Simulation summary

* Bi (Pnma), started as P21/m: PBEsol+D3 (remark: doubtful: the k-mesh, or the interpolation on it, may be too coarse) electronic density of states near the Fermi level (within about 0.2 eV) 0.449 states/eV per atom, average Fermi velocity 6.115 10⁵ m/s